DFT results

| crystal | space group | case | method | remark | E_vac − E_VBM [eV] | measured |
|---|---|---|---|---|---|---|
| Ga2AlN3 | Imm2, orthorhombic | (010) facet, d_slab = 18.9 Å | PBE+D3(BJ) | - | 5.88 | - |
| KAgSiO3 | C2/c | (001) surface, 7.5 Å film | PBE0@PBE | - | 6.73 | - |
| MgZnO2 | R-3m, rhombohedral | (11-20) facet, d_slab = 4.6 Å | LDA | - | 4.66 | - |
| Rb3BrI2 | P4/mmm | (110) surface, 6.0 Å film | HSE06@PBE | - | 5.80 | - |
| orthorhombic LaScO3 | Pnma | (001) surface, 5.6 Å film | PBE | - | 5.51 | - |
| HfSiO4 | F-43m, cubic | (110) facet, d_slab = 11.7 Å | PBE0@PBE | - | 7.21 | - |
| SiPb | P6_3mc, hexagonal | (11-20) facet, d_slab = 8.8 Å | PBE | - | 4.60 | - |
| wurtzite CdTe | P6_3mc, hexagonal | (11-20) facet, d_slab = 11.5 Å | PBEsol | - | 5.36 | CdTe (F-43m): ionisation energy 5.72 eV |
| InGa2N3 | Cmc2_1, orthorhombic | (100) facet, d_slab = 9.9 Å | revPBE+D3(BJ) | - | 5.99 | - |
| MoS2 | - | 2D sheet | HSE06 | - | 6.41 | - |
| HgZnSSe | P3m1, trigonal | (11-20) facet, d_slab = 8.0 Å | PW91 | - | 5.68 | - |
| GaN | - | (10-10) thin film, thickness ≈ 11 Å | vdW-DF-cx | - | 5.64 | - |
| Si2AsP | - | sheet | SCAN | doubtful | 5.92 | - |
| In4P3As | Cm, monoclinic | (010) facet, d_slab = 4.2 Å | r2SCAN | - | 5.73 | - |
| Si3C5 | Cm, monoclinic | 2D sheet, 1-layer slab | HSE06@PBE | doubtful: the k-points may have missed a band edge, or a crossing of bands | 5.43 | - |
| C | R-3, rhombohedral | (10-11) facet, 3.9 Å layer with hydrogen surface passivation | HSE06@PBE | - | 5.37 | - |